Computed values

[r²SCAN] AgAu3Al4S2Te6 in P1 (remark: doubtful: it includes the strain energy of another functional's geometry): energy of mixing from Ag2Al2STe3 and Au2Al2STe3 in the P1 structure = 6.503 meV/atom
[HSE12s] IrNiCu₂ intermetallic in P4mm, (110) slab, 9.2 Å film: theoretical band gap = 0.00 eV
[HSE] ordered Mg₀.₇₅Zn₀.₂₅O in Imm2: lattice constant a = 3.479 Å, lattice constant b = 8.478 Å, lattice constant c = 6.014 Å
[HSE] ordered LaZn₂In₀.₅Ga₁.₅ in P4̄m2: density of states within about 0.4 eV of the Fermi level = 0.233 states/eV per atom
[r²SCAN+D3(BJ)] ordered MoS₁.₄Se₀.₂Te₀.₄ in Cm: mean spacing of the layers = 6.510 Å
[GGA-PBEsol] ZrGeSiN₄ in I2₁2₁2₁, substitutional Bi impurity at the Ge site (Bi_Ge), 1 in 4 (remark: doubtful): theoretical widest gap near the Fermi level = 0.429 eV
[r²SCAN+D3(BJ)-ATM+SOC] Sr₃Au₄Cu₂ intermetallic in C2/m, (001) slab, 8.4 Å film: surface energy = 0.78 J/m2
[r²SCAN+D3(BJ)] KCO2H in Cmcm: volume = 13.3 Å³/atom